Crystal & Symmetry & Theory & Result \\
\hline
Zr$_6$RhZn & R$\bar{3}$, rhombohedral & r2SCAN meta-GGA & ρλ along the worst axis 14.4 ×10⁻¹⁶ Ω m² \\
Nb$_2$MnRu$_3$ & P6$_3$/mmc, hexagonal & r2SCAN meta-GGA & ρλ along the worst axis 20.2 ×10⁻¹⁶ Ω m² \\
Mg$_2$ZrIn$_5$ & I4/mmm, tetragonal & r2SCAN meta-GGA & ρλ along the worst axis 13.1 ×10⁻¹⁶ Ω m² \\
LaMgZn5 & Pnma & r2SCAN meta-GGA & ρλ along the worst axis 27.3 ×10⁻¹⁶ Ω m² \\
CaIrBO$_5$ & P$\bar{1}$, triclinic & r2SCAN meta-GGA & ρλ along the worst axis 277 ×10⁻¹⁶ Ω m² \\
Ni$_9$ZnSi$_2$ & P4/mmm, tetragonal & r2SCAN meta-GGA & ρλ along the worst axis 20.1 ×10⁻¹⁶ Ω m²; transport spin polarization P$_t$ 5 % \\
CoZnGe & P4$_2$/mmc, tetragonal & r2SCAN meta-GGA & ρλ along the worst axis 17.8 ×10⁻¹⁶ Ω m²; transport spin polarization P$_t$ 10 % \\
La$_3$Rh$_7$Cu$_2$ & R$\bar{3}$m, rhombohedral & r2SCAN meta-GGA & ρλ along the worst axis 41.2 ×10⁻¹⁶ Ω m² \\
Pd5Bi2Se2 & C2/m & r2SCAN meta-GGA & ρλ along the worst axis 48.9 ×10⁻¹⁶ Ω m² \\
Tb$_3$Zn$_{11}$ & Immm, orthorhombic & r2SCAN meta-GGA & ρλ along the worst axis 23.7 ×10⁻¹⁶ Ω m² \\
NiIr$_5$ & Amm2, orthorhombic & r2SCAN meta-GGA & ρλ along the worst axis 14.8 ×10⁻¹⁶ Ω m² \\
HfPt$_2$Au & P4/mmm, tetragonal & r2SCAN meta-GGA & ρλ along the worst axis 29.6 ×10⁻¹⁶ Ω m² \\